Simulation summary

HSE06 ΔSCF predicts that a Ga atom (bonded to 3 As at 2.38 to 2.44 Å; 3.2 Å from the defect's centre; 3.9 Å into the In0.5Ga0.5As from the interface) at an As vacancy (charge +1; 1.9 Å into the In0.5Ga0.5As from the interface) in a stack of cation-terminated In0.5Ga0.5As(001) capped with Al2O3 (remark: atoms' shifts narrowly missed their lab check; one small model of the interface; the alloy is an ordered stand-in) has a core-level Ga 2p binding-energy shift (relative to the mean line inside the In0.5Ga0.5As without the defect) of 0.48 eV.
HSE06 ΔSCF on r2SCAN geometries gives a Ga atom (neighbours O at 1.83, 1.94, 1.95, 1.98 and 2.01 Å; nearest metal Zn at 3.07 Å) in a-InGaZnO (In:Ga:Zn = 4:2:3) (defect-free, melt-quenched sample 5) (remark: not checked against measurements; a learned potential made the glass) a core-level Ga 2p binding-energy shift (relative to its element's mean in the defect-free film) of 0.30 eV.
PBEsol ΔSCF on r2SCAN geometries gives a gallium interstitial in cubic GaP (charge +1, atom: Ga with 4 P at 2.30 to 2.46 Å and 1 Ga at 2.57 Å, bonded to the defect's own Ga) (remark: such values missed their lab check, which had only other elements) a core-level Ga 2p binding-energy shift (relative to the perfect crystal) of 0.43 eV.
HSE06 ΔSCF on r2SCAN geometries predicts that a Ga atom (neighbours O at 1.88, 1.90, 1.93, 1.95 and 2.12 Å; nearest metal In at 3.05 Å) in amorphous In-Ga oxide (In:Ga = 3:1) (defect-free, quenched sample 1) (remark: not checked against measurements; a learned potential made the glass) has a core-level Ga 2p binding-energy shift (relative to its element's mean in the defect-free film) of -0.33 eV.